Simulation summary

With DFT (r2SCAN), we obtain for SrRh2Ir (R-3m) a field gradient Vzz (Rh) of -1.71 ×10²¹ V/m² and a field gradient's asymmetry (Rh) of 0.76.
Calculations on Na2Hg(CO3)2 (R-3) with DFT (r2SCAN) yield a field gradient Vzz (Hg) of -7.11 ×10²¹ V/m² and a field gradient's asymmetry (Hg) of 0.00.
With r2SCAN+rVV10, we obtain for K2Tl2Te2Se (C2/m) a field gradient Vzz (Tl) of -19.7 ×10²¹ V/m².
Calculations on Zr3NiIrPtAl3 (P-6) with DFT (r2SCAN) yield a field gradient Vzz (Ir) of 49.1 ×10²¹ V/m², a field gradient's asymmetry (Ir) of 0.00, a quadrupole coupling size (Ir) of 969 MHz and a highest NQR line (Ir) of 485 MHz.
With DFT (r2SCAN), we obtain for Pd7PtAg4 (P-1) a field gradient Vzz (Pt) of -6.49 ×10²¹ V/m² and a field gradient's asymmetry (Pt) of 0.19.
Calculations on Cs3Hg2PaSe6 (C2/m) with r2SCAN+rVV10 yield a field gradient Vzz (Hg) of -54.0 ×10²¹ V/m², a field gradient's asymmetry (Hg) of 0.00, a quadrupole coupling size (Hg) of 505 MHz, a highest NQR line (Hg) of 253 MHz, a field gradient Vzz (Pa) of -27.1 ×10²¹ V/m² and a field gradient's asymmetry (Pa) of 0.38.
With DFT (r2SCAN), we obtain for Pb2OsO5(OH) (Cm) a field gradient Vzz (Os) of 27.7 ×10²¹ V/m², a field gradient's asymmetry (Os) of 0.95, a quadrupole coupling size (Os) of 577 MHz and a highest NQR line (Os) of 329 MHz.
With r2SCAN+U, we obtain for HgV4O10 (C2/m) a field gradient Vzz (Hg) of -51.1 ×10²¹ V/m², a field gradient's asymmetry (Hg) of 0.16, a quadrupole coupling size (Hg) of 478 MHz and a highest NQR line (Hg) of 240 MHz.
With DFT (r2SCAN), we obtain for Fe2AuO (Ima2) a field gradient Vzz (Au) of 8.31 ×10²¹ V/m², a field gradient's asymmetry (Au) of 0.80, a quadrupole coupling size (Au) of 110 MHz and a highest NQR line (Au) of 60.5 MHz.
With DFT (r2SCAN), we obtain for TbPtAl (Pnma) a field gradient Vzz (Pt) of 33.6 ×10²¹ V/m² and a field gradient's asymmetry (Pt) of 0.45.
With r2SCAN+rVV10, we obtain for PdIrBr6 (C2/m) a field gradient Vzz (Ir) of 6.41 ×10²¹ V/m², a field gradient's asymmetry (Ir) of 0.98, a quadrupole coupling size (Ir) of 126 MHz and a highest NQR line (Ir) of 72.7 MHz.
Calculations on HgUBr3 (R-3) with r2SCAN+rVV10 yield a field gradient Vzz (Hg) of 3.52 ×10²¹ V/m², a field gradient's asymmetry (Hg) of 0.00, a quadrupole coupling size (Hg) of 32.9 MHz and a highest NQR line (Hg) of 16.4 MHz.
Calculations on YPtGa6 (P4/mmm) with DFT (r2SCAN) yield a field gradient Vzz (Pt) of 9.27 ×10²¹ V/m² and a field gradient's asymmetry (Pt) of 0.00.
With DFT (r2SCAN), we obtain for La4RuIr (Cmmm) a field gradient Vzz (Ir) of 8.65 ×10²¹ V/m² and a field gradient's asymmetry (Ir) of 0.04.
With DFT (r2SCAN), we obtain for Ti2MoPt (P4/mmm) a field gradient Vzz (Pt) of 30.6 ×10²¹ V/m² and a field gradient's asymmetry (Pt) of 0.00.
Calculations on Hg2P2Se6 (C2/c) with r2SCAN+rVV10 yield a field gradient Vzz (Hg) of -21.1 ×10²¹ V/m², a field gradient's asymmetry (Hg) of 0.91, a quadrupole coupling size (Hg) of 197 MHz and a highest NQR line (Hg) of 111 MHz.
With DFT (r2SCAN), we obtain for WIr2Pt4 (C2/m) a field gradient Vzz (Ir) of -7.97 ×10²¹ V/m², a field gradient's asymmetry (Ir) of 0.15, a quadrupole coupling size (Ir) of 157 MHz and a highest NQR line (Ir) of 79.0 MHz.
With DFT (r2SCAN), we obtain for Sc4Pt3 (R-3) a field gradient Vzz (Pt) of -12.1 ×10²¹ V/m² and a field gradient's asymmetry (Pt) of 0.62.
Calculations on Ce2PtIn8 (P4/mmm) with DFT (r2SCAN) yield a field gradient Vzz (Pt) of -2.12 ×10²¹ V/m² and a field gradient's asymmetry (Pt) of 0.00.
With r2SCAN+rVV10, we obtain for AuTa2Se6 (C2/m) a field gradient Vzz (Au) of 15.0 ×10²¹ V/m², a field gradient's asymmetry (Au) of 0.21, a quadrupole coupling size (Au) of 198 MHz and a highest NQR line (Au) of 99.6 MHz.
With DFT (r2SCAN), we obtain for Ba7PtAu4 (Cm) a field gradient Vzz (Pt) of -2.60 ×10²¹ V/m² and a field gradient's asymmetry (Pt) of 0.53.
With DFT (r2SCAN), we obtain for Ba7Au2In2 (Cmmm) a field gradient Vzz (Au) of -12.8 ×10²¹ V/m², a field gradient's asymmetry (Au) of 0.46, a quadrupole coupling size (Au) of 169 MHz, a highest NQR line (Au) of 87.4 MHz, a field gradient Vzz (In) of -7.96 ×10²¹ V/m² and a field gradient's asymmetry (In) of 0.59.
Calculations on Ca2Pt2Sn3 (C2/m) with DFT (r2SCAN) yield a field gradient Vzz (Pt) of 9.34 ×10²¹ V/m² and a field gradient's asymmetry (Pt) of 0.16.
With DFT (r2SCAN), we obtain for Zr2Ir3PtSi4 (P-4m2) a field gradient Vzz (Pt) of -8.54 ×10²¹ V/m² and a field gradient's asymmetry (Pt) of 0.00.